1. orthorhombic Cs2Li2MgZnS4 in C222, No. 21: AM05 (remark: doubtful: it includes the strain energy of another functional's geometry) mixing enthalpy with respect to I-4m2 CsLiMgS2 and I-4m2 CsLiZnS2 2.664 meV per atom